Simulation summary

an optimally tuned hybrid (PBE-based, with a spin-orbit correction) run on SbAsS3 (space group P21/c) finished: calculated lowest direct band gap minus fundamental band gap from the optimally tuned hybrid = 0.21 eV
an optimally tuned hybrid (PBE-based) run on vanadia (V2O5) (space group #62) finished: calculated lowest direct band gap minus fundamental band gap from the optimally tuned hybrid = 0.16 eV, tuned short-range Fock exchange fraction α = 19.3 %, quadratic spread of the Wannier function used to tune the functional = 1.07 Å²
an optimally tuned hybrid (PBE-based, with a spin-orbit correction) run on BaTe2F10 (space group #15) finished: calculated lowest direct band gap minus fundamental band gap from the optimally tuned hybrid = 0.14 eV
an optimally tuned hybrid (PBE-based, with a spin-orbit correction) run on double perovskite Sr2LaBiO6 finished: calculated lowest direct band gap minus fundamental band gap from the optimally tuned hybrid = 0.41 eV
an optimally tuned hybrid (PBE-based, with a spin-orbit correction) run on GeI2F2 (space group #15) finished: calculated lowest direct band gap minus fundamental band gap from the optimally tuned hybrid = 0.00 eV
an optimally tuned hybrid (PBE-based, with a spin-orbit correction) run on K2Pb2O3 (space group #199) finished: calculated lowest direct band gap minus fundamental band gap from the optimally tuned hybrid = 0.02 eV
an optimally tuned hybrid (PBE-based, with a spin-orbit correction) run on Ba3Sc2O6 (space group I4/mmm) finished: calculated lowest direct band gap minus fundamental band gap from the optimally tuned hybrid = 0.00 eV
an optimally tuned hybrid (PBE-based) run on wurtzite BeO (space group P63mc) finished: calculated lowest direct band gap minus fundamental band gap from the optimally tuned hybrid = 0.00 eV, tuned short-range Fock exchange fraction α = 36.6 %, quadratic spread of the Wannier function used to tune the functional = 0.82 Å²
an optimally tuned hybrid (PBE-based, with a spin-orbit correction) run on scheelite-type silver pertechnetate finished: calculated lowest direct band gap minus fundamental band gap from the optimally tuned hybrid = 0.20 eV
an optimally tuned hybrid (PBE-based, with a spin-orbit correction) run on BaMg2Sb2 (space group #164) finished: calculated lowest direct band gap minus fundamental band gap from the optimally tuned hybrid = 0.77 eV
an optimally tuned hybrid (PBE-based, with a spin-orbit correction) run on ordered Cd0.25Zn0.75Se (space group #215) finished: calculated lowest direct band gap minus fundamental band gap from the optimally tuned hybrid = 0.00 eV
an optimally tuned hybrid (PBE-based) run on SmCuO2 (space group #166) (remark: 4f levels left out) finished: calculated lowest direct band gap minus fundamental band gap from the optimally tuned hybrid = 0.09 eV, tuned short-range Fock exchange fraction α = 27.9 %, quadratic spread of the Wannier function used to tune the functional = 1.27 Å²
an optimally tuned hybrid (PBE-based, with a spin-orbit correction) run on ordered Ba0.5Sr0.5O (space group #166) finished: calculated lowest direct band gap minus fundamental band gap from the optimally tuned hybrid = 0.00 eV
an optimally tuned hybrid (PBE-based, with a spin-orbit correction) run on TeS4O14 (space group #14) finished: calculated lowest direct band gap minus fundamental band gap from the optimally tuned hybrid = 0.00 eV
an optimally tuned hybrid (PBE-based, with a spin-orbit correction) run on Cd3Zn2TeSe4 (space group #44) finished: calculated lowest direct band gap minus fundamental band gap from the optimally tuned hybrid = 0.00 eV
an optimally tuned hybrid (PBE-based, with a spin-orbit correction) run on Cd2Zn2TeSe3 (space group #5) finished: calculated lowest direct band gap minus fundamental band gap from the optimally tuned hybrid = 0.00 eV
an optimally tuned hybrid (PBE-based, with a spin-orbit correction) run on BaCu2GeSe4 (space group #152) finished: calculated lowest direct band gap minus fundamental band gap from the optimally tuned hybrid = 0.00 eV
an optimally tuned hybrid (PBE-based) run on chalcopyrite magnesium silicon diphosphide (space group #122) finished: calculated lowest direct band gap minus fundamental band gap from the optimally tuned hybrid = 0.00 eV, tuned short-range Fock exchange fraction α = 25.3 %, quadratic spread of the Wannier function used to tune the functional = 2.92 Å²
an optimally tuned hybrid (PBE-based, with a spin-orbit correction) run on cubic double perovskite barium magnesium tungstate finished: calculated lowest direct band gap minus fundamental band gap from the optimally tuned hybrid = 0.06 eV
an optimally tuned hybrid (PBE-based, with a spin-orbit correction) run on chalcopyrite BeSnAs2 (space group I-42d) finished: calculated lowest direct band gap minus fundamental band gap from the optimally tuned hybrid = 0.19 eV
an optimally tuned hybrid (PBE-based, with a spin-orbit correction) run on Sr2HfO4 (space group #138) finished: calculated lowest direct band gap minus fundamental band gap from the optimally tuned hybrid = 0.04 eV
an optimally tuned hybrid (PBE-based, with a spin-orbit correction) run on Ta2As4O15 (space group #4) finished: calculated lowest direct band gap minus fundamental band gap from the optimally tuned hybrid = 0.05 eV
an optimally tuned hybrid (PBE-based, with a spin-orbit correction) run on triclinic bismuth orthotantalate finished: calculated lowest direct band gap minus fundamental band gap from the optimally tuned hybrid = 0.02 eV
an optimally tuned hybrid (PBE-based, with a spin-orbit correction) run on KBiO2 (space group C2/c) finished: calculated lowest direct band gap minus fundamental band gap from the optimally tuned hybrid = 0.00 eV
an optimally tuned hybrid (PBE-based, with a spin-orbit correction) run on BaTe2O6 (space group #63) finished: calculated lowest direct band gap minus fundamental band gap from the optimally tuned hybrid = 0.68 eV
an optimally tuned hybrid (PBE-based) run on tetraphosphorus hexaoxide (P4O6) (space group #217) finished: calculated lowest direct band gap minus fundamental band gap from the optimally tuned hybrid = 0.00 eV, tuned short-range Fock exchange fraction α = 51.7 %, quadratic spread of the Wannier function used to tune the functional = 5.39 Å²
an optimally tuned hybrid (PBE-based, with a spin-orbit correction) run on Mg2ZnTe3 (space group #9) finished: calculated lowest direct band gap minus fundamental band gap from the optimally tuned hybrid = 0.00 eV
an optimally tuned hybrid (PBE-based, with a spin-orbit correction) run on orthorhombic silicon(IV) selenide (space group #72) finished: calculated lowest direct band gap minus fundamental band gap from the optimally tuned hybrid = 0.25 eV
an optimally tuned hybrid (PBE-based, with a spin-orbit correction) run on Cu2ZnSiSe2S2 (space group #5) finished: calculated lowest direct band gap minus fundamental band gap from the optimally tuned hybrid = 0.00 eV
an optimally tuned hybrid (PBE-based, with a spin-orbit correction) run on CuAl3P2Se2 (space group #115) finished: calculated lowest direct band gap minus fundamental band gap from the optimally tuned hybrid = 0.00 eV
an optimally tuned hybrid (PBE-based, with a spin-orbit correction) run on Zn3Te2Se (space group #9) finished: calculated lowest direct band gap minus fundamental band gap from the optimally tuned hybrid = 0.00 eV
an optimally tuned hybrid (PBE-based, with a spin-orbit correction) run on HfSe2S (space group #11) finished: calculated lowest direct band gap minus fundamental band gap from the optimally tuned hybrid = 0.18 eV